Simulation summary

β-Si3N4 (space group P63/m), Si on N's site, charge 0, spin 1/2, on the N site with 3 Si at a mean 1.73 Å, about C3h symmetry
functional: DD-PBE0 on HSE06 geometries
remark: this charge is never the stable one
net spin magnetization summed over all N sites: 0.33 electrons
net spin magnetization summed over all Si sites: 0.67 electrons